Simulation summary

| Crystal | Space group | Case | Theory | DMFT-calculated electronic gap of the paramagnet [eV] | DFT+DMFT mass enhancement factor | γ_DMFT per f.u. [mJ/(mol K²)] | Largest screened local moment along one axis from paramagnetic DMFT [μ_B] | max. local √⟨m_z²⟩ (DMFT) [μ_B] |
|---|---|---|---|---|---|---|---|---|
| Mn2NbSi | Fm-3m | double counting: fixed, bands: pbesol, kelvin: 600 | PBEsol+DMFT at 600 K with a fixed double counting, paramagnetic | 0.0 | 1.80 | 20.8 | 0.70 | 2.08 |